DFT results

When a vacant O site near the interface between SiO2 and relaxed Si0.25Ge0.75(001) (interface 2, depth 1.6 Å into a-SiO2, 2 silicon neighbors) is calculated with HSE (remark: one site in one model; one charge is only metastable; this method missed its lab check), the Et − Ev (+2/+1), Si0.25Ge0.75 is -0.11 eV, the E_CBM(Si0.25Ge0.75) − ε(+2/+1) is 0.95 eV, the thermodynamic transition level ε(+2/+1) relative to the valence band maximum of amorphous SiO2 is 4.27 eV, the EC − Et (+2/+1, a-SiO2) is 3.20 eV, the Et − Ev (+2/0), Si0.25Ge0.75 is -1.28 eV and the E_CBM(Si0.25Ge0.75) − ε(+2/0) is 2.11 eV.